When a bilayer of H-WSeTe (Se-W-Te from the bottom) on H-WSeTe (Te-W-Se from the bottom) in AbA AbA stacking (sites lettered from the bottom, anions in capitals) is calculated with optB86b-vdW (remark: not checked against measurements; sensitive to the choice of valence shells), the total energy relative to the AbA BcB configuration is 84.61 meV per unit cell and the vertical distance between the nearest atomic planes of adjacent layers is 3.775 Å.
We ran optB86b-vdW on a bilayer of H-MoSTe (S-Mo-Te from the bottom) in AbA CaC stacking (site letters run upward through the stack, cations lowercase and anions uppercase) (remark: not checked against measurements; rough, as the gap is nearly or fully closed; sensitive to the choice of valence shells) and found that its total energy relative to the AbA BcB configuration is 17.86 meV per unit cell and its vertical distance between the nearest atomic planes of adjacent layers is 3.274 Å.